DFT results

According to TASK, N on O's site near the interface of Al2O3 on Al0.25Ga0.75N(0001) (2.8 Å into the amorphous Al2O3 from interface 1, the Ga face, (0001), of Al0.25Ga0.75N against Al2O3, at a site bonded to 4 Al) (remark: one site in one model; shallow levels aren't counted; includes a wider rearrangement of the stack; its depth differs with its charge) has an equilibrium charge state with E_F = E_VBM of Al0.25Ga0.75N of 2 e and a q (E_F at Al0.25Ga0.75N CBM) of -1 e.
According to r²SCAN, N3≡Ga• + NH2 near the polar-face Si3N4/Al0.25Ga0.75N interface (0.6 Å into Al0.25Ga0.75N from its metal-face (0001) plane, which forms interface 1 with Si3N4) (remark: one site in one model; shallow levels aren't counted; a lower structure may be missing; the passivant also bonds to other atoms; the carrier is trapped on other atoms nearby; its depth differs with its charge) has an equilibrium charge state with E_F = E_VBM of Al0.25Ga0.75N of 1 e and a q (E_F at Al0.25Ga0.75N CBM) of 0.00 e.